First-principles data

- InSnCu2 in P-3m1, P-3m1 order with 25% unlike pairs: PET-OMat-S (machine-learned potential) energy difference ΔE with respect to the P-3m1 arrangement having 50% dissimilar-atom pairs 6.073 meV per atom
- InScN2 in P-3m1, P-3m1 order with 25% unlike pairs: AM05 (remark: doubtful: it includes the strain energy of another functional's geometry) energy difference ΔE with respect to the P-3m1 arrangement having 50% dissimilar-atom pairs -10.16 meV per atom
- Cu2SnBi in P3m1: PBEsol (remark: doubtful) energy difference ΔE with respect to the P-3m1 arrangement having 50% dissimilar-atom pairs -1.063 meV per atom